First-principles data

The initial uptake of methoxo(methyl)bis(methylcyclopentadienyl)hafnium with no inhibitor on bare Cu(111) vs. β-Si3N4(0001), σ(OH) = 6.0 nm⁻², σ(NH) = 6.0 nm⁻² (precursor partial pressure 10 Pa) was studied in transition-state theory on r2SCAN+rVV10 (no better than guessing on published processes) (remark: this method missed its lab check on sticking probabilities; first steps on ideal surfaces, not a film's selectivity; the limits are for a further step that takes 1 s or no time; the slab has a lower form; this approach missed its lab check on selectivity; uptake on Cu(111) may be too high; uptake on hydroxylated Si3N4 may be too low), where its lower bound on log₁₀(r_Cu(111)/r_Si3N4) for hydroxylated Si3N4 at 150 °C equals -2.0, its lower bound on log₁₀(r_Cu(111)/r_Si3N4) for hydroxylated Si3N4 at 250 °C equals -2.3, its lower bound on log₁₀(r_Cu(111)/r_Si3N4) for hydroxylated Si3N4 at 350 °C equals -2.2, its upper-bound estimate of the decadic logarithm of the uptake-rate ratio of Cu(111) to hydroxylated Si3N4 at 150 °C equals 3.1, its upper-bound estimate of the decadic logarithm of the uptake-rate ratio of Cu(111) to hydroxylated Si3N4 at 250 °C equals 2.8 and its upper-bound estimate of the decadic logarithm of the uptake-rate ratio of Cu(111) to hydroxylated Si3N4 at 350 °C equals 2.1.